| crystal | system | method | remark | result |
|---|---|---|---|---|
| reaction Cu(iPr-amd)* → Cu(CH3CH(CH3)NC(CH3)NC(CH3)CH3)* + H* on Al/Cu-terminated θ-CuAl2(101) | iPr-amd: N,N'-diisopropylacetamidinate | RPBE//rev-vdW-DF2 | - | transition-state energy relative to the adsorbed reactant 1.47 eV; transition-state energy referenced to the vapor-phase reactant -1.19 eV |
| dissociation of adsorbed Si2H6 into SiH3SiH2* and H* on Si-terminated Mo3Si(110) bearing 3.0 CO per nm² | A = 1.35 nm² | RPBE//rev-vdW-DF2 | an adsorbate has partly split; the saddle has no imaginary mode on a rigid slab | transition-state energy relative to the adsorbed reactant 0.06 eV; reverse activation energy relative to the separately adsorbed products 0.39 eV |
| the reaction Si3H8* → SiH3SiH2SiH2* + H* on Ni/Si-terminated NiSi(111) precovered with 1.9 acac per nm² | 1.54 nm² cell, acac: acetylacetonate | RPBE//rev-vdW-DF2 | an adsorbed state may be short-lived; the reactant is unbound in this method, so this means little | transition-state energy relative to the adsorbed reactant 0.31 eV |
| formation of CH3C(O)CHC(CH2)O* and H* from acac* on the Ir(100) slab | acac: acetylacetonate | rev-vdW-DF2 | this method missed its lab check | transition-state energy relative to the adsorbed reactant 0.52 eV |
| dissociation of Al(acac)* into Al* and acac* on Pt(111) | acac: acetylacetonate | RPBE//rev-vdW-DF2 | - | transition-state energy relative to the adsorbed reactant 3.16 eV |
| dissociation of adsorbed TaCl5 into TaCl4* and Cl* on Al-terminated Al3Ta(110) bearing 3.6 CH3CH(CH2)CH3 per nm² | A = 1.4 nm² | RPBE//rev-vdW-DF2 | the layer rearranges into a higher form than its reference, and a lower one may exist; the reactant is unbound in this method, so this means little | transition-state energy relative to the adsorbed reactant 0.31 eV |
| dissociation of adsorbed AlF into adsorbed Al and F on the Al-terminated NiAl(100) surface | - | r2SCAN+rVV10//rev-vdW-DF2 | the same calculation in rev-vdW-DF2 missed its lab check | transition-state energy relative to the adsorbed reactant 0.63 eV; transition-state energy referenced to the vapor-phase reactant -2.25 eV |
| Al(C2H5)Cl* fragmentation step giving AlCl* + C2H5* on a RuAl(110) slab with an Al/Ru mixed termination | - | RPBE//rev-vdW-DF2 | an earlier saddle may be higher | transition-state energy relative to the adsorbed reactant 0.33 eV |
| elementary step AlClF* + * → AlCl* + F* on Ni2Al3(10-11) with Al termination | - | optB88-vdW//rev-vdW-DF2 | the same calculation in rev-vdW-DF2 missed its lab check | transition-state energy relative to the adsorbed reactant 0.34 eV |
| HCHO(ad) → CH2(ad) + O(ad) on Cp/Ru(0001) (Cp precoverage 1.9 × 10¹⁴ cm⁻²) | A = 1.59 nm² | r2SCAN+rVV10//rev-vdW-DF2 | the same calculation in rev-vdW-DF2 missed its lab check on clean surfaces' barriers | transition-state energy relative to the adsorbed reactant 1.08 eV; reverse activation energy relative to the separately adsorbed products 2.13 eV |
| reaction Rh(C2H4)2(acac)* → Rh(C2H4)2* + acac* on Rh(211) precovered with 7.3 CO per nm² | 1.78 nm² cell, acac: acetylacetonate | RPBE//rev-vdW-DF2 | the barrier may be far too high, as the path may not begin at the reactant's lowest pose; a lower path may have been missed; the reactant is unbound in this method, so this means little | transition-state energy relative to the adsorbed reactant 1.92 eV |
| cyclo[CH(SiH)CHCHCHCH]* + * → cyclo[CH(Si)CHCHCHCH]* + H* on Ti5Si3(0001) (Si/Ti-terminated) | - | rev-vdW-DF2 | this method missed its lab check; the program warned about an electronic state; the barrier may be too low, as DFT didn't follow the whole path; the barrier may be far too high, as the path may not begin at the reactant's lowest pose | transition-state energy relative to the adsorbed reactant 0.57 eV |